DFT results

Task: estimate the r2SCAN result for Ag₂C₂CdO₆ in R-3, no. 148.
Answer: electron mass (in the ab plane) 0.46 m_e and electron mass (along c) 1.2 m_e

Q: What does r2SCAN+rVV10 give for FeGeK₂Te₄ in I-42m, no. 121?
A: The electron mass (in the ab plane) is 0.35 m_e and the electron mass (along c) is 0.51 m_e.

Q: What does r2SCAN give for La₂N₂Pd in I4/mmm, no. 139?
A: The electron mass (in the ab plane) is 0.77 m_e and the electron mass (along c) is 0.19 m_e.

Task: estimate the r2SCAN+rVV10 result for Cl₆K₃Na₂Tl in C2/m, no. 12.
Answer: electron mass (along b) 0.69 m_e, electron mass (at 18° from [101]) 1.2 m_e and electron mass (at 23° from [10−1]) 2.4 m_e

Q: What does r2SCAN+rVV10 give for Na₂SnTe₄U in P2/m, no. 10?
A: The electron mass (along b) is 2.4 m_e and the electron mass (along c) is 3.5 m_e.

Q: What does r2SCAN+U give for HfMgO₆V₂ in P1, no. 1?
A: The electron mass (at 16° from b) is 14 m_e and the electron mass (at 6° from the normal to the ab plane) is 18 m_e.

Q: What does r2SCAN give for CuMg(SeO4)2 in P21/c?
A: The electron mass (along c) is 4.2 m_e and the electron mass (along b) is 10 m_e.

Q: What does r2SCAN give for CdF₆Rb₂Tl₂ in C2/m, no. 12?
A: The electron mass (at 13° from the normal to the ab plane) is 0.44 m_e, the electron mass (along b) is 0.59 m_e and the electron mass (at 13° from a) is 0.67 m_e.

Q: What does r2SCAN+rVV10 give for digallium tetrabromide (GaBr₂) in R3c, no. 161?
A: The electron mass (in the ab plane) is 3.4 m_e and the electron mass (along c) is 3.2 m_e.

Task: estimate the r2SCAN+U result for HfNiO₆Te in P-31c, no. 163.
Answer: electron mass (in the ab plane) 0.45 m_e and electron mass (along c) 0.71 m_e

Q: What does r2SCAN+rVV10 give for Br₆Ga₂Sr in R3, no. 146?
A: The electron mass (in the ab plane) is 0.85 m_e and the electron mass (along c) is 3.5 m_e.

Task: estimate the r2SCAN result for AlCLuO in P6₃mc, no. 186.
Answer: electron mass (in the ab plane) 0.34 m_e and electron mass (along c) 1.6 m_e

Q: What does r2SCAN+rVV10 give for Br₄CsGaMg in P2₁/m, no. 11?
A: The electron mass (along a) is 0.38 m_e, the electron mass (along b) is 1.2 m_e and the electron mass (normal to the ab plane) is 44 m_e.

Task: estimate the r2SCAN result for La₆O₈Se in R-3, no. 148.
Answer: electron mass (in the ab plane) 1.1 m_e and electron mass (along c) 2.1 m_e

Q: What does r2SCAN+rVV10 give for OsBr2F2 in Cmmm?
A: The electron mass (along b) is 2.4 m_e, the electron mass (along a) is 4.9 m_e and the electron mass (along c) is 17 m_e.

Q: What does r2SCAN give for BiCaF₅ in P2₁/c, no. 14?
A: The electron mass (at 7° from a) is 0.69 m_e, the electron mass (at 7° from the normal to the ab plane) is 0.88 m_e and the electron mass (along b) is 1.5 m_e.

Q: What does r2SCAN+rVV10 give for C₉H₇NO₄Zn in C2/c, no. 15?
A: The electron mass (at 5° from [10−1]) is 4.1 m_e, the electron mass (at 16° from [101]) is 9.4 m_e and the electron mass (along b) is 10 m_e.

Q: What does r2SCAN+U+rVV10 give for Br₈MnPb₂Sn in P2/m, no. 10?
A: The electron mass (at 7° from [10−1]) is 0.67 m_e, the electron mass (along b) is 0.98 m_e and the electron mass (at 11° from [101]) is 3.3 m_e.

Q: What does r2SCAN+U+rVV10 give for Cl₆CoCrCs in C2, no. 5?
A: The electron mass (along a) is 13 m_e, the electron mass (along c) is 24 m_e and the electron mass (along b) is 27 m_e.

Task: estimate the r2SCAN result for RbCuZnS2 in Cmme.
Answer: electron mass (along c) 0.40 m_e, electron mass (along a) 0.44 m_e and electron mass (along b) 0.54 m_e

Task: estimate the r2SCAN result for AcAlMoO₆ in P312, no. 149.
Answer: electron mass (in the ab plane) 1.3 m_e and electron mass (along c) 1.9 m_e

Task: estimate the r2SCAN result for Hf₂MgO₅ in Cmcm, no. 63.
Answer: electron mass (along a) 0.61 m_e, electron mass (along b) 0.64 m_e and electron mass (along c) 0.72 m_e

Task: estimate the r2SCAN+rVV10 result for C19H17N in P21.
Answer: electron mass (along a) 2.0 m_e and electron mass (along b) 9.3 m_e

Task: estimate the r2SCAN+rVV10 result for CeCs₄Se₈Y₃ in R-3m, no. 166.
Answer: electron mass (in the ab plane) 0.52 m_e and electron mass (along c) 0.62 m_e

Q: What does r2SCAN+U give for manganese metatitanate (MnTiO₃) in R-3c, no. 167?
A: The electron mass (in the ab plane) is 1.3 m_e and the electron mass (along c) is 1.1 m_e.

Q: What does r2SCAN give for AsO₈RbV₂ in P-3, no. 147?
A: The electron mass (in the ab plane) is 2.4 m_e and the electron mass (along c) is 16 m_e.

Q: What does r2SCAN give for F₂Mg₅O₈Si₂ in P2₁/c, no. 14?
A: The electron mass (along b) is 0.44 m_e, the electron mass (at 22° from the normal to the bc plane) is 0.44 m_e and the electron mass (at 22° from c) is 0.46 m_e.

Q: What does r2SCAN give for Rb2Th(BO3)2 in R-3m?
A: The electron mass (in the ab plane) is 0.53 m_e and the electron mass (along c) is 0.45 m_e.

Q: What does r2SCAN give for HPaS₅Sr₂ in Cmc2₁, no. 36?
A: The electron mass (along a) is 5.4 m_e and the electron mass (along c) is 12 m_e.

Task: estimate the r2SCAN+U result for delafossite AgFeO2 in R-3m.
Answer: electron mass (in the ab plane) 1.9 m_e and electron mass (along c) 0.78 m_e

Q: What does r2SCAN give for ZrCuSiAs-type AsLaMnO in P4/nmm, no. 129?
A: The electron mass (in the ab plane) is 2.9 m_e and the electron mass (along c) is 13 m_e.

Task: estimate the r2SCAN+rVV10 result for Ag₃HfSc₃Te₈ in R-3m, no. 166.
Answer: electron mass (in the ab plane) 0.75 m_e and electron mass (along c) 0.51 m_e